Simulation summary

Crystal; Space group; Case; Method; Calculated bandgap [eV]
(001)-oriented SrCa2Ir surface; Cmcm, orthorhombic; film thickness 13.8 Å; HSE06; 0.0